Simulation summary

1. ordered ZnS₀.₅Se₀.₅ (space group No. 160): r²SCAN lowest optical phonon at the zone centre (negative if imaginary) 63.36 cm⁻¹, mean lattice thermal conductivity at 300 K 17.67 W/(m K), lattice thermal conductivity across the c axis at 300 K 17.76 W/(m K), lattice thermal conductivity along the c axis at 300 K 17.49 W/(m K), mean lattice thermal conductivity at 300 K with a single isotope of each element 18.56 W/(m K)
2. Al₂GaB₂N₅ (space group No. 44): GGA-PBEsol formation energy -1.0 eV per atom
3. GaHg₂AgTe₄ (space group No. 121), +2.4% biaxial (001) strain at constant perpendicular cell length: HSEsol calculated band gap 0.4 eV
4. TaMoPd10 (space group C2/m): PET-OMat-S (machine-learned potential) (remark: without LO-TO splitting) highest zone-center phonon 218 cm⁻¹
5. In₂AuLa₃ (space group No. 123): vdW-DF2 formation energy -0.6 eV per atom
6. BeNaP (space group No. 129): PET-OMat-S+D3(BJ) (machine-learned potential) elastic constant C44 37.31 GPa, Poisson's ratio (Hill average) 0.211, longitudinal speed of sound in a polycrystal 6.961 km/s, transverse speed of sound in a polycrystal 4.212 km/s, elastic Debye temperature 562.7 K
7. ThMgBr₆ (space group No. 12): HSE06+D3(BJ) (remark: without LO-TO splitting) highest zone-center phonon 259 cm⁻¹
8. Mg₃BeSeTeS₂ (space group No. 8), -1.6% [010] uniaxial strain: PBEsol+SOC calculated band gap 2.2 eV
9. ordered Ta₀.₅Nb₀.₅PtPd₄ (space group No. 12), +3% [100] uniaxial strain: HSE calculated band gap 0.0 eV
10. Ag2Zn2In2TeSe5 (space group P1): HLE17 (remark: doubtful) hole mass (harmonic mean over directions) 0.971 m_e
11. TaScBa₂O₆ (space group No. 87), in the unit cell of Sr₂ScTaO₆: GGA-PBEsol (remark: without LO-TO splitting) highest zone-center phonon 884 cm⁻¹
12. rhombohedral lanthanum aluminate (space group No. 167), -4.5% biaxial (0001) strain at constant perpendicular cell length: SG4 energy relative to the unstrained cell 75.19 meV/atom, mean in-plane stress, positive in tension -27.36 GPa
13. AuAgBaF₆ (space group No. 5): HSE volume 19 Å³ per atom
14. zinc-blende cadmium selenide (space group No. 216), +2% biaxial (110) strain at constant perpendicular cell length: r²SCAN calculated band gap 0.9 eV; vs measured: unstrained CdSe (sphalerite, F-43m): band gap 1.7 eV (300 K, direct)
15. RbY2InS4 (space group P-6m2), -1% biaxial strain in the (11-20) plane: r²SCAN lattice constant a 3.998 Å, lattice constant c 15.02 Å, density 4.012 g/cm³, mean distance to the nearest neighbour 2.866 Å, shortest distance from Y to its first shell of neighbours 2.743 Å, longest distance from Y to its first shell of neighbours 2.759 Å
16. V₂MgBr₆ (space group No. 12): rVV10 (remark: not the ground state) formation energy -1.3 eV per atom
17. Nb2O5 (space group Pmmn): PET-MAD-S 1.6+D3(BJ) (machine-learned potential) (remark: without LO-TO splitting) highest zone-center phonon 922 cm⁻¹; vs measured: Nb2O5 (H, P2/m): highest zone-centre phonon 995 cm⁻¹ (298 K)
18. ZnMg₂O₃ (space group No. 139), -2.4% [110] uniaxial strain: r²SCAN lattice constant a 2.965 Å, lattice constant c 12.75 Å, density 4.802 g/cm³, mean distance to the nearest neighbour 2.063 Å, shortest distance from Zn to its first shell of neighbours 2.063 Å, longest distance from Zn to its first shell of neighbours 2.149 Å
19. ordered LiCl₀.₇₅Br₀.₂₅ (space group No. 221), (001) plane strained biaxially by +2.4%: HSE06+BSE binding energy of the lowest direct exciton 0.681 eV, energy of the lowest bright exciton 6.411 eV, refractive index at 589 nm with excitons 1.886
20. Zn₄Cd₂SeS₅ (space group No. 1), +2% [001] uniaxial strain: HSE calculated band gap 2.6 eV
21. CdZr₂Mg₂ (space group No. 139), in the unit cell of Mg₂Zr₂Zn: r²SCAN (remark: without LO-TO splitting) highest zone-center phonon 299 cm⁻¹
22. PdAu2Zn2 (space group R-3m), -1.5% biaxial strain in the (0001) plane: HSE lowest optical phonon at the zone centre (negative if imaginary) 100.2 cm⁻¹
23. AlAgScLi (space group No. 216): r²SCAN (remark: without LO-TO splitting) highest zone-center phonon 379 cm⁻¹
24. HfO2 (space group Pca21), at 5 GPa: r²SCAN lowest optical phonon at the zone centre (negative if imaginary) 130.6 cm⁻¹, mean lattice thermal conductivity at 300 K 14.86 W/(m K), mean lattice thermal conductivity at 300 K with a single isotope of each element 14.92 W/(m K); vs measured: HfO2 (monoclinic, P21/c) at ambient pressure: thermal conductivity 1.14 W/(m K)